amorphous In-Ga-Zn oxide (In:Ga:Zn = 2:1:1), In atom (neighbours O at 2.07, 2.09, 2.10, 2.17 and 2.38 Å; nearest metal Ga at 3.17 Å; 2.52 Å from the defect) at an O vacancy (charge +1; the missing O was bonded to 2 In and 2 Zn; nearest metals Zn at 1.9 Å, Zn at 2.0 Å, In at 2.4 Å, In at 2.5 Å and Ga at 3.3 Å)
functional: LAK on r2SCAN geometries
remark: a learned potential made the glass; it may ionize in a larger cell; this form is never the stable one in HSE06
s-channel spin population in the atom's projector augmented-wave sphere: 0.006 electrons
p spin population ρp inside the atom's PAW sphere: -0.002 electrons
nd↑ − nd↓ in the atom's PAW sphere: 0.000 electrons

nickel at the coincidence-lattice interface of rhodium (111) with the (0001) face of β-phase Si3N4, optimal segregation site, A = 1.56 nm² per solute, coincidence lattice of 25:3 surface meshes, azimuthal rotation 30°, Si3N4 strained by 2% and 2%
functional: r2SCAN
remark: an idealized interface, with no sites tried inside the Si3N4
distance between the nickel solute and its closest rhodium neighbor: 2.51 angstrom
distance between the nickel solute and its closest nitrogen neighbor: 3.21 angstrom
Bader charge on the Ni solute atom: 0.31 e
Hirshfeld spin moment of the Ni solute: 0.97 μB
Voronoi volume VV of solute Ni: 14.7 Å3

bond scission of adsorbed SiClCH3 that gives CH3* and SiCl* on the Si-terminated (10-12) surface of TaSi2
functional: RPBE//rev-vdW-DF2
remark: not checked against measurements
ΔE_rxn (species adsorbed separately): -0.14 eV

slab of hexagonal wurtzite Al0.67Sc0.33N(0001) in contact on both sides with the B-terminated surface of short-circuited ZrB2(0001) electrodes, 8 cation layers thick, ordered alloy with zigzag minority-cation chains, AlB2-type ZrB2 strained to match the film, abrupt interfaces, single domain
functional: r2SCAN+rVV10
remark: not checked against measurements
Pz(film center)/Pz(bulk): 107 %

Mg-substituted polar orthorhombic HfO2 with Mg on 3.12% of cation sites and 1.56% of the O sites vacant to compensate it, (111) epitaxial film, biaxial strain of +1%, alloy modelled by one Hf31MgO63 SQS, spatially uniform switching via a tetragonal structure
functional: LDA
remark: the same calculation in r2SCAN+rVV10 missed its lab check; the tetragonal structure is distorted; real films switch at far lower fields
forward intrinsic coercive field (maximum-slope estimate from the switching path): 15.9 MV/cm
homogeneous-switching coercive field from the path's steepest slope, backward: 14.5 MV/cm

interstitial H at the coincidence interface of C54 TiSi2(001) with two sheets of graphene, one solute atom per 0.59 nm², matched at 1:4 surface cells, rotated by 0.1°, graphene strained by -2.8% and -3.4%, with a the shortest axis and c the longest
functional: RPBE+D4
remark: not checked against measurements; an idealized interface, with no sites tried inside the graphene
ΔE_seg for the preferred segregation site, vs an interstitial site in bulk TiSi2 (<0 = bound): -0.59 eV

Mo_Ir defect 4.4 Å below the Ir(111) surface
functional: rev-vdW-DF2
height of Mo relative to the top atomic plane of the clean surface: -4.39 angstrom
Mo off-centering distance: 0.01 angstrom
shortest Mo–Ir distance: 2.70 angstrom
Bader charge on Mo: 1.10 e
greatest distance moved by a host atom: 0.04 angstrom

substitutional fluorine impurity (F_O) in amorphous In-Ga-Zn-O of composition In:Ga:Zn = 4:2:3, Fermi level at Ec, reference states 1/2 F2 and 1/2 O2, first shell of the O site before defect formation: Ga 1.82 Å, Zn 1.97 Å, Zn 2.02 Å, In 2.26 Å
functional: r2SCAN
remark: a learned potential made the glass; not checked against measurements; one site in one model
energy required to form the defect in charge state +1: -1.00 eV

H adsorbed on Rh(100), H areal density 1.7 nm⁻², minimum-energy site
functional: r2SCAN+rVV10 on rescaled rev-vdW-DF2 geometries
remark: the same calculation in rev-vdW-DF2 missed its lab check on pure metals
ΔE_H = E(H*) − E(*) − ½ E(H2, gas): -0.64 eV

AlN, nitrogen-site oxygen, most stable geometry for each charge state
functional: HSE06
remark: not checked against measurements
change in charged-state formation energy at EF = VBM, q = -1, hydrostatic ΔV/V = -1.5%: 100 meV
change in charged-state formation energy at EF = VBM, q = -1, hydrostatic ΔV/V = +1.5%: -103 meV
change in defect formation energy at -2% biaxial strain in the (001) plane for charge state -1, with the Fermi level at the VBM: 221 meV
change in defect formation energy at +2% biaxial strain in the (001) plane for charge state -1, with the Fermi level at the VBM: -364 meV
formation enthalpy change of the defect in charge state -1 with uniaxial loading along [100] to -1% strain, preferred orientation, Fermi energy at the valence-band edge: 24 meV
formation enthalpy change of the defect in charge state -1 with uniaxial loading along [100] to +1% strain, preferred orientation, Fermi energy at the valence-band edge: -78 meV

a-Ta2O5 with an OH site density of 4.7 sites/nm², reaction O-H* + Hf(NMe2)4 → O-Hf(NMe2)3* + HNMe2 (Hf(NMe2)4 = tetrakis(dimethylamido)hafnium) at a full inhibitor layer of bis(dimethylamino)dimethylsilane (bound by SiMe2(NMe2)2 + H* → SiC4H12N* + C2H7N; 3.1 per nm²), less one molecule per cell,, 10 Pa gas pressure, 1.27 nm² cell
functional: transition-state theory on ωB97M-V//r2SCAN+rVV10
remark: not checked against measurements; from a constrained structure, not a true saddle; one patch of a glass that a learned potential made; the slab has a lower form; with estimated vibrations
log10 of the net turnover frequency in s⁻¹ at 150 °C, neglecting competing reactions: 0.7
log10 of the net turnover frequency in s⁻¹ at 250 °C, neglecting competing reactions: -0.7
log10 of the net turnover frequency in s⁻¹ at 350 °C, neglecting competing reactions: -1.7

electron-induced dipolar dissociation of gaseous HfH2Cl into H⁻ and HfHCl⁺
functional: ωB97M-V//ωB97X-D3(BJ)
remark: not checked against measurements
thermochemical reaction threshold ΔE(0 K): 9.60 eV

wurtzite AlN with Ca on 8.33% of the cation sites and O on 8.33% of the anion sites, stress-free, one quasi-random Al44Ca4N44O4 cell
functional: PBEsol
ε11^S (static, ⊥ c): 8.49
static k value along c at fixed strain: 10.46

reactant complex of the gas-phase oxidative addition Ir(acac)(CO) + NH3 → IrH(acac)(NH2)(CO), singlet; acac: acetylacetonate
functional: PW6B95-D3(BJ)//ωB97X-D3(BJ)
remark: not checked against measurements
enthalpy relative to the separated reactants at 298 K: -192.0 kJ/mol

isolated HfO2(011) slab of 2 cation layers cleaved from the bulk polar orthorhombic Pmn21 phase, hkl for a 3.4 × 5.1 × 3.8 Å cell, adsorbate-free, P+ and P− faces assigned as cut
functional: r2SCAN+rVV10
remark: not checked against measurements; the film left that phase as it relaxed, and what it became depends on the search
avg. O bond length (O CN = 2, negative polar face): 1.97 angstrom
average net Bader charge of O with 2 cation neighbors at the P− surface: -1.22 e
avg. O bond length (O CN = 3, negative polar face): 2.14 angstrom
average net Bader charge of O with 3 cation neighbors at the P− surface: -1.34 e
avg. O bond length (O CN = 4, negative polar face): 2.19 angstrom
average net Bader charge of O with 4 cation neighbors at the P− surface: -1.35 e

interstitial H in amorphous Ga-Zn oxide (Ga:Zn = 1:1), 162-atom sample no. 7
functional: DD-PBE0
remark: a learned potential made the glass; the activation energy is too high, to judge by measurements
migration energy for long-range transport measured from the global-minimum site, charge state +1: 1.35 eV